Si(100)(2×1) with two Cl atoms per dimer (one on each Si), etch step (*O)2(*SiCl)SiCl + Cl2(g) → (*O)2SiCl2 + *SiCl2 (Cl2 breaking the Si-Si dimer bond; O inserted in two of its back bonds), simulation cell of 1.18 nm²
functional: r²SCAN+rVV10
Si-Cl bond length of the shorter new bond in the product structure: 2.02 angstrom
equilibrium length of the longer new Si-Cl bond in the product: 2.04 angstrom